First-principles data

r²SCAN run on AuNi2Ba8 (C2/m) finished: bulk modulus = 14 GPa